Simulation summary

With PBEsol, we obtain for the (110) surface of HfAuAg [P4/mmm] (7.5 Å film) a calculated energy band gap of 0.00 eV. Calculations on monoclinic Hf1 S2 Sn1 Te2 [P2/m, No. 10] with LDA yield an electronic density of states near the Fermi level (within about 0.2 eV) of 0.200 states/eV per atom. Calculations on the tetragonal Al1 Cu1 Ga1 (101) surface [P4/nmm, No. 129] (9.9 Å thick film) with r²SCAN+D3(BJ) yield an electronic density of states near the Fermi level (within about 0.2 eV) of 0.452 states/eV per atom. With MACE-MPA-0 (machine-learned potential), we obtain for Cd at the La position in LTO La2CuO4 (1/8 substitution) a substitution energy E_sub of 6.38 eV. With HSE06, we obtain for the tetragonal Ni1 Ta8 (110) surface [I4/mmm, No. 139] (13.5 Å thick film) (remark: doubtful: it includes the strain energy of another functional's geometry) a surface energy per unit area of 2.86 J/m2. With r²SCAN, we obtain for the rhombohedral C1 Hf1 S1 Zr1 (11-20) surface [R3m, No. 160] (10.1 Å thick film) a mean nearest-neighbour distance of 2.298 angstrom, a z_max − z_min of the slab's atomic positions of 8.954 angstrom and a shortest nearest-neighbor distance of 2.130 angstrom. With r²SCAN, we obtain for the (100) surface of Ta2Si [I4/mcm] (12.3 Å film) a work function of 3.84 eV. With HSE03, we obtain for the (110) surface of In2GaAlS6 [C2/c] (8.3 Å film) a CBM depth below vacuum of 4.15 eV. Calculations on BaMn3O6 [C2/m] with HSE06 (remark: not the ground state) yield an electronic density of states near the Fermi level (within about 0.4 eV) of 0.107 states/eV per atom, a DOS spin polarization near EF of 100 % and a largest atomic spin magnetic moment of 3.484 Bohr magnetons. Calculations on a neutral As vacancy (site 2 of 4) in tetragonal Al6 As7 Ga1 [I-4m2, No. 119] (vs. pure elements, 28 atoms/cell) with LDA (remark: doubtful: it includes the strain energy of another functional's geometry) yield a formation enthalpy of 3.92 eV. Calculations on the tetragonal Br4 Cl2 Ni1 Rb2 (101) surface [I4/mmm, No. 139] (5.8 Å thick film) with r²SCAN+rVV10 yield a surface energy per unit area of 0.18 J/m2. Calculations on a neutral Pb vacancy (site 3 of 3) in orthorhombic Pb6 S7 Sn1 [Immm, No. 71] (28-atom host supercell) with HISS+SOC yield a calculated largest spacing between adjacent energy levels near the Fermi level of 0.872 eV and a calculated gap between the highest occupied and lowest unoccupied levels of 0.872 eV. With HSE06, we obtain for a neutral Ag vacancy (5-fold site) in tetragonal Ag3 Al1 Ca2 Ga4 [P-4m2, No. 115] (vs. pure elements, 30 atoms/cell) (remark: doubtful: it includes the strain energy of another functional's geometry) a formation enthalpy of 0.83 eV. Calculations on the monoclinic Cu2 Ge1 Hg1 S3 Se1 (010) surface [Cm, No. 8] (11.7 Å thick film) with TM yield a calculated smallest direct gap of 0.690 eV. With HSE06, we obtain for the tetragonal Mo2 Rh1 V3 (110) surface [P4/mmm, No. 123] (8.6 Å thick film) (remark: doubtful: it includes the strain energy of another functional's geometry) a surface energy per unit area of 2.87 J/m2. Calculations on the orthorhombic Cd3 Se2 Te3 Zn2 (100) surface [Imm2, No. 44] (6.5 Å thick film) with PBEsol yield a surface energy per unit area of 0.31 J/m2.